1. antipolar Pbca phase of ZrO2 with Y substituted on 6.25% of the cation sites and 1.56% of the O sites vacant for charge compensation, epitaxially strained to the (111) plane of the polar phase at +1% biaxial strain, in its own lowest-energy orientation, single Zr30Y2O63 SQS: r2SCAN (remark: not checked against measurements) energy referenced to the polar Pca21 film -3.0 meV per formula unit
2. Pca2₁ HfO2 with 3.12% Ca on cation sites, compensated by vacancies on 1.56% of O sites, epitaxially strained to the (111) plane of the polar phase at +3% biaxial strain, in its own lowest-energy orientation, single Hf31CaO63 SQS: r2SCAN+rVV10 (remark: not checked against measurements) energy referenced to the polar Pca21 film 0.0 meV per formula unit
3. antipolar o-HfO2 (Pbca), in-plane cell vectors of the polar phase's (101) plane scaled by +1% biaxial strain, own orientation of lowest energy: HSE06 on r2SCAN+rVV10 geometries (remark: not checked against measurements) energy referenced to the polar Pca21 film -10.0 meV per formula unit
4. polar orthorhombic (Pca21) Hf0.5Zr0.5O2 with Sc on 6.25% of the cation sites and compensating vacancies on 1.56% of the O sites, clamped to the polar phase's (111) plane at -1% biaxial strain, in its own lowest orientation, one quasi-random Hf15Zr15Sc2O63 cell: HSE06 on r2SCAN+rVV10 geometries (remark: not checked against measurements) energy referenced to the polar Pca21 film -0.7 meV per formula unit
5. antipolar orthorhombic (Pbca) ZrO2 with Ca on 3.12% of the cation sites and compensating vacancies on 1.56% of the O sites, clamped to the polar phase's (111) plane at -2% biaxial strain, in its own lowest orientation, one quasi-random Zr31CaO63 cell: PBEsol (remark: not checked against measurements) energy referenced to the polar Pca21 film -16.0 meV per formula unit
6. antipolar Pbca phase of ZrO2 with Sr substituted on 3.12% of the cation sites and 1.56% of the O sites vacant for charge compensation, epitaxially strained to the (111) plane of the polar phase at +1% biaxial strain, in its own lowest-energy orientation, single Zr31SrO63 SQS: r2SCAN (remark: not checked against measurements) energy referenced to the polar Pca21 film -4.4 meV per formula unit
7. polar orthorhombic (Pca21) Hf0.5Zr0.5O2 with Ce on 6.25% of the cation sites, epitaxially strained to the (001) plane of the polar phase at -1% biaxial strain, in its own lowest-energy orientation, single Hf15Zr15Ce2O64 SQS: PBEsol (remark: not checked against measurements) energy referenced to the polar Pca21 film 0.0 meV per formula unit
8. Pca2₁ ZrO2 with 6.25% Sc on cation sites, compensated by vacancies on 1.56% of O sites, epitaxially strained to the (111) plane of the polar phase at +2% biaxial strain, in its own lowest-energy orientation, single Zr30Sc2O63 SQS: r2SCAN (remark: not checked against measurements) energy referenced to the polar Pca21 film 0.0 meV per formula unit